r2SCAN gives a neutral H interstitial in CsAgC2 [P42/mmc] (32-atom cell) a total spin moment per cell of 1 Bohr magnetons and a maximum site-projected spin moment of 0.222 Bohr magnetons.
PBEsol gives Ru2Rh3Pt4(100) surface [C2/m] (film 16.4 angstroms in thickness) a vacuum work function of 5.16 eV.
HSE06 gives the point defect Si(Ag)× (site 4 of 4) in CaAg4Al8Si [P4mm] (supercell size: 28 atoms) a D(E) averaged from about 0.4 eV below to about 0.4 eV above EF of 0.235 states/eV per atom.
r2SCAN predicts that the point defect Zr(Ta) in L12 TaIr3 [Pm-3m] (1 out of 8) has a unit-cell parameter a of 3.912 Å, an average of the 12 shortest interatomic distances from the doping site of 2.796 Å and an atomic volume change ΔΩ/Ω0 of 0.509 %.
HSE06 predicts that Sr3SeTe2(100) surface [Immm] (film 9.1 angstroms in thickness) has a γ_surf of 0.62 J/m^2.
PBEsol gives the point defect Ni(Al) in β-Al2TiO5 [Cmcm] (x_Ni = 25%) a total spin moment per cell of 1 Bohr magnetons and a maximum site-projected spin moment of 0.721 Bohr magnetons.
PBEsol predicts that Pd2AuGa2 [P4/mbm] has a C33 of 185.9 GPa, a C44 of 56.72 GPa, a Hill-averaged Poisson ratio of 0.386, a longitudinal acoustic velocity (polycrystalline average) of 4.192 km/s, a transverse wave speed cT in a polycrystalline solid of 1.808 km/s and a Debye temperature derived from elastic moduli of 246.1 K.
HISS gives CuO2Br(11-20) surface [R-3m] (film 4.7 angstroms in thickness) a maximum site-projected spin moment of 0.935 Bohr magnetons.
rev-vdW-DF2 predicts that the point defect Br(Te) in Sc2AsTe [R-3m] (1 out of 7) (remark: doubtful: it includes the strain energy of another functional's geometry) has a substitutional energy of -0.11 eV.
BEEF-vdW gives a neutral Ti-on-Al antisite in Ti2PtAl3 [P63/mmc] (36-atom cell) a D(E) averaged from about 0.4 eV below to about 0.4 eV above EF of 0.913 states/eV per atom, a near-EF spin polarization of -6.47 % and a maximum site-projected spin moment of 0.446 Bohr magnetons.
optB88-vdW gives the point defect Ca(Na) in NaH2I [P2_1/m] (x_Ca = 25%) (remark: doubtful: the moment doesn't fit the electron count, so bands are partly filled on this k-mesh) a total spin moment per cell of 0.875 Bohr magnetons and a maximum site-projected spin moment of 0.236 Bohr magnetons.
HSE06 gives CsKAcBiTe4 [P2/m] a heat of formation of -1.17 eV/atom.
PBEsol gives KBiSSe [R3m] a C33 of 58.74 GPa, a C44 of 24.67 GPa, a Hill-averaged Poisson ratio of 0.256, a longitudinal acoustic velocity (polycrystalline average) of 3.587 km/s, a transverse wave speed cT in a polycrystalline solid of 2.054 km/s and a Debye temperature derived from elastic moduli of 223.3 K.
PBEsol gives the point defect Vac(Au)× (site 2 of 4) in Au8Cu4Bi [C2/m] (26-atom supercell, referenced to the pure elements) an E_f of 0.76 eV.
vdW-DF3-opt2 predicts that YAgAl(10-10) surface [P-62m] (film 12.4 angstroms in thickness) has a vacuum work function of 3.48 eV.
r2SCAN gives the point defect Vac(Al)× (site 5 of 7) in CoAl3 [P-1] (supercell size: 32 atoms) a maximum host-atom displacement Δr_max of 1.564 Å.
HISS+SOC predicts that RbTlAu2I4(001) surface [I222] (film 8.7 angstroms in thickness) has a calculated energy band gap of 3.51 eV.
PET-OMat-S+D3(BJ) (machine-learned potential) gives the point defect Vac(Hf)× (site 1 of 2) in Hf2SnS4Se2 [Cm] (27-atom supercell, referenced to the pure elements) an E_f of 7.37 eV.
HSE06 gives LaTaO4(001) surface [I4_1/a] (film 8.6 angstroms in thickness) an electron affinity (EA) of 2.02 eV.
r2SCAN predicts that the point defect Vac(In)× (site 1 of 2) in NaIn2BiI6 [R3] (30-atom supercell, referenced to the pure elements) has an E_f of 1.14 eV.
PBEsol predicts that IrCu2Al4 [Cmmm] has a compression modulus of 147 GPa.
MS-B86bl gives TiPtSi2(100) surface [Pmn2_1] (film 10.0 angstroms in thickness) a calculated energy band gap of 0.00 eV.
PBEsol predicts that the point defect Vac(Cd)× (site 1 of 2) in ordered Mg0.5Cd0.5S0.75Te0.25 [R3m] (supercell size: 32 atoms) has a calculated width of the largest electronic gap close to EF of 1.359 eV and a calculated energy gap between occupied and unoccupied states of 0.000 eV.
HSE06 predicts that Al5P4As [Cm] has a calculated width of the largest electronic gap close to EF of 2.163 eV and a calculated energy gap between occupied and unoccupied states of 2.163 eV.
HSE06 predicts that the point defect Vac(Zn)× in Sc4Cu2ZnAl [R-3m] (supercell size: 32 atoms) has a D(E) averaged from about 0.4 eV below to about 0.4 eV above EF of 0.550 states/eV per atom.
r2SCAN gives the point defect Vac(Hg)× (site 2 of 2) in ordered Hg0.75Zn0.25Se [I-42m] (supercell size: 32 atoms) an average outward relaxation of the first-neighbor shell around the defect of -0.246 Å and a maximum host-atom displacement Δr_max of 0.290 Å.
SCAN+rVV10 predicts that the point defect Mo(Zr) in Zr2V3Al [R-3m] (x_Mo = 12.5%) has a D(E) averaged from about 0.4 eV below to about 0.4 eV above EF of 1.319 states/eV per atom.
PET-MAD-S 1.6 (machine-learned potential) gives MgPb3S2Se2 [R3m] a compression modulus of 56 GPa.
EAM (force field) predicts that Co3Pd3Ni [R3m] has an atomic volume of 12.9 A^3/atom.
PBEsol gives the (111) surface of CrRh3 [Pm-3m] (6.5 Å film) a γ_surf of 2.55 J/m^2.
PET-OMAD-S (machine-learned potential) predicts that the point defect Sb(Te) (site 3 of 3) in Sr2GeTe4 [Ama2] (1 out of 16) has a substitutional energy of 1.39 eV.
PBEsol predicts that MgCd3Zn2S6(10-10) surface [P31m] (film 17.9 angstroms in thickness) has an electron affinity (EA) of 4.20 eV.